First-principles data

At the vdW-DF3-opt2 level, WPd12(001) surface in Im-3, No. 204 (3.7 Å slab) (remark: doubtful: it includes the strain energy of another functional's geometry) shows a surface energy γ of 2.06 J m-2.
At the PET-OMAD-S (machine-learned potential) level, La3Bi2Te(001) surface in Immm, No. 71 (13.8 Å slab) shows a surface energy γ of 0.71 J m-2.
At the AM05 level, Cd3SnSe4(100) surface in I-42m, No. 121 (6.2 Å slab) (remark: doubtful: it includes the strain energy of another functional's geometry) shows a surface energy γ of 0.54 J m-2.
At the HSE level, Zn2GeTe4(101) surface in I-42m, No. 121 (21.3 Å slab) shows a surface energy γ of 0.22 J m-2.